Simulation summary

| Crystal | Symmetry | Case | Theory | Remark | Result |
|---|---|---|---|---|---|
| SrCuAsF<sub>7</sub> | P2<sub>1</sub>/c, No. 14 | - | r2SCAN+rVV10 | - | formation energy -2.74 eV per atom |
| NiGaF5 | C2/c | - | r2SCAN+U | - | formation energy -2.58 eV per atom |
| K2Ba2GaGe2 | Cmcm | - | r2SCAN | - | formation energy -0.44 eV per atom |
| VO | R-3m | (11-1) surface | r2SCAN | - | IP 3.31 eV |
| ErCoGe | Pnma | - | PBEsol+DMFT at 600 K with a fixed double counting, paramagnetic | 4f levels left out; 4f moments left out | DMFT-calculated electronic gap of the paramagnet 0.0 eV; DFT+DMFT mass enhancement factor 1.30; γ per formula unit (DMFT) 6.2 mJ/(mol K²); maximum instantaneous local moment along a single axis (DMFT) 1.46 μ_B; largest dynamically screened local magnetic moment along a single axis in the paramagnetic phase (DMFT) 0.20 μ_B |
| InSe | P4<sub>2</sub>/m, No. 84 | - | r2SCAN+rVV10 | - | G-modulus 8 GPa; elastic modulus (E) 20 GPa |
| Mn<sub>3</sub>B | Cmcm, No. 63 | - | r2SCAN | - | magnetization M 0.00 μ_B/atom |
| Mg<sub>2</sub>TeSe | P-4m2, No. 115 | - | r2SCAN+rVV10 | - | formation energy -1.22 eV per atom |